Ti2Ag3 (100) surface (P4/nmm, no. 129), 10.0 Å thick film | r2SCAN | magnetic moment: 0.37 μB/atom
Sc2Zr2Ti3MnP4 (Cmm2, no. 35) | r2SCAN | magnetic moment: 0.14 μB/atom
CaIr2GaSi, (100) slab, ≈8-Å-thick layer with the outermost Ca substituted by Eu, indices in the ordered crystal's lattice basis | HSE06 | magnetic moment: 0.71 μB/atom
CoFe (Cmme), (010) surface, 5.9 Å film | LDA | magnetic moment: 2.17 μB/atom
VAl12 (001) surface (Im-3, no. 204), 7.5 Å thick film | LDA | magnetic moment: 0.06 μB/atom
MnCo4Ge6 (001) surface (I-42m, no. 121), 8.5 Å thick film | PBEsol | magnetic moment: 0.42 μB/atom
Np2Pt2In (100) surface (P4/mbm, no. 127), 3.8 Å thick film | LDA (remark: not the ground state) | magnetic moment: 1.68 μB/atom
MgMnSi (100) surface (P4/nmm, no. 129), 7.6 Å thick film | BEEF-vdW | magnetic moment: 0.73 μB/atom
Sc2MnCo2Al (C2/m) | optB86b-vdW | magnetic moment: 0.42 μB/atom
Fe5Si (P-3m1), (10-10) surface, 13.6 Å film | PBEsol | magnetic moment: 1.69 μB/atom
CoPt3 (I4/mmm), (100) surface, 7.6 Å film | r²SCAN+rVV10 | magnetic moment: 0.77 μB/atom
Cr2TeO6 (001) surface (P42/mnm, no. 136), 9.1 Å thick film | HSE03 (remark: doubtful: the cell's symmetry or starting geometry may have kept it from a lower structure) | magnetic moment: 0.44 μB/atom
MnVFe16Pd6 (Fmmm, no. 69) | PBEsol (remark: doubtful) | magnetic moment: 1.85 μB/atom
Fe4Co3Pd (100) surface (I4/mmm, no. 139), 5.8 Å thick film | PBEsol | magnetic moment: 2.12 μB/atom
gamma-Ni | r2SCAN | magnetic moment: 0.72 μB/atom; vs experiment: saturation moment per atom = 0.6 μB (bulk)
NbVCo2 (P4/mmm) | r2SCAN | magnetic moment: 0.40 μB/atom